First-principles data

Within ωB97M-V/C-PCM//B3LYP-D4, the aqueous reaction H2O2 + SiF(OH)3 → H2O + SiF(OH)2(OOH) (undissociated molecules at 1 mol/L in pure water, no explicit solvent) (remark: checked against only a few measurements) is found to have a Gibbs free energy of reaction at 25 °C of 29.5 kJ mol⁻¹.
the aqueous reaction H2O2 + Se(GeH3)(GeH2OH) → H2O + Se(GeH3)(OGeH2OH) (undissociated molecules at 1 mol/L in pure water, no explicit solvent) was studied in ωB97M-V/C-PCM//B3LYP-D4 (remark: checked against only a few measurements), where its Gibbs free energy of reaction at 25 °C equals -180.1 kJ mol⁻¹.